[r2SCAN] tetragonal Y₂Sr₃O₆ in I4/mmm: effective mass of electrons in the (001) plane = 0.41 mₑ, effective mass of electrons along the crystallographic c axis = 0.46 mₑ
[r²SCAN+rVV10] trigonal ScPbTlCl₆ in P3̄1c: effective mass of electrons in the (001) plane = 16 mₑ, effective mass of electrons along the crystallographic c axis = 4.7 mₑ
[r²SCAN+rVV10] trigonal W₂TeSe₃ in P3m1: effective mass of electrons in the (001) plane = 0.36 mₑ, effective mass of electrons along the crystallographic c axis = 2.6 mₑ
[r²SCAN+U] monoclinic MnZnO₃ in C2/m: me* (4° from [101]) = 1.8 mₑ, me*[010] = 3.2 mₑ, me* (5° from [101̄]) = 3.7 mₑ
[r²SCAN+U] trigonal WRb₂F₆ in P3̄m1: effective mass of electrons in the (001) plane = 18 mₑ, effective mass of electrons along the crystallographic c axis = 7.5 mₑ
[r2SCAN] rhombohedral Tl₂SrSe₂O₈ in R3̄m: effective mass of electrons in the (001) plane = 1.1 mₑ, effective mass of electrons along the crystallographic c axis = 0.38 mₑ
[r²SCAN+rVV10] triclinic C₁₆H₁₀N₄O₂ in P1̄: me* at 19° from the (010) plane normal = 4.2 mₑ, conduction-band effective mass at 17° from the a axis = 13 mₑ, electron effective mass in a direction tilted 6 degrees from the perpendicular to the ab plane = 17 mₑ
[r²SCAN+rVV10] tetragonal AcLiOI₂ in P4/nmm: effective mass of electrons in the (001) plane = 0.40 mₑ
[r2SCAN] double perovskite calcium magnesium tungstate: me*[010] = 1.7 mₑ, conduction-band effective mass at 23° from the a axis = 2.1 mₑ, electron effective mass in a direction tilted 23 degrees from the perpendicular to the ab plane = 2.4 mₑ
[r2SCAN] monoclinic Pt₂AgSe₄ in P2/m: electron effective mass at 14° from the c axis = 0.30 mₑ, conduction-band effective mass normal to that direction = 0.20 mₑ
[r²SCAN+rVV10] Pb3As2Te2S4 in R-3m: effective mass of electrons in the (001) plane = 0.22 mₑ, effective mass of electrons along the crystallographic c axis = 0.20 mₑ
[r²SCAN+U] double perovskite PtCoLa₂O₆: me*[010] = 2.1 mₑ, conduction-band effective mass at 22° from the a axis = 2.4 mₑ, electron effective mass in a direction tilted 22 degrees from the perpendicular to the ab plane = 3.4 mₑ
[r²SCAN+rVV10] orthorhombic Na₃IBr₂ in Immm: me*[010] = 0.31 mₑ, effective mass of electrons along the crystallographic c axis = 0.31 mₑ, electron effective mass along a = 0.32 mₑ
[r2SCAN] trigonal AgTaAs₂O₈ in P3̄m1: effective mass of electrons in the (001) plane = 0.57 mₑ, effective mass of electrons along the crystallographic c axis = 4.3 mₑ
[r2SCAN] BaTiPoO6 in P-31c: effective mass of electrons in the (001) plane = 0.53 mₑ, effective mass of electrons along the crystallographic c axis = 8.6 mₑ
[r²SCAN+rVV10] monoclinic Np₂PaCs₂S₆ in C2/m: me* (9° from [101]) = 1.7 mₑ, me*[010] = 3.2 mₑ, me* along [101̄] = 5.6 mₑ
[r2SCAN] monoclinic CdNa₄Ge₂Se₆ in C2: me* (10° from [101]) = 0.53 mₑ, me*[010] = 0.57 mₑ, me* (4° from [101̄]) = 4.3 mₑ
[r²SCAN+rVV10] TlAg2CaCl8 in P2/m: me*[010] = 0.93 mₑ, me* along [101] = 16 mₑ
[r²SCAN+rVV10] monoclinic Zn₂PbCs₂Te₄ in C2/m: electron effective mass along a = 0.22 mₑ, me*[010] = 0.25 mₑ, me* (⊥ ab) = 16 mₑ
[r²SCAN+rVV10] KZnPuTe3 in Cmcm: effective mass of electrons along the crystallographic c axis = 1.8 mₑ, electron effective mass along a = 6.7 mₑ
[r2SCAN] monoclinic ScZnCaNaSi₄O₁₂ in C2: me* (20° from [101̄]) = 0.45 mₑ, me*[010] = 0.48 mₑ, me* (15° from [101]) = 0.50 mₑ
[r²SCAN+U] rhombohedral WScBa₂O₆ in R3̄m: effective mass of electrons in the (001) plane = 0.85 mₑ, effective mass of electrons along the crystallographic c axis = 0.76 mₑ
[r²SCAN+rVV10] trigonal NpLi₂Br₆ in P3̄1c: effective mass of electrons in the (001) plane = 23 mₑ
[r²SCAN+rVV10] RbNaY2Cl8 in P2/m: me*[010] = 0.67 mₑ, conduction-band effective mass at 9° from the a axis = 12 mₑ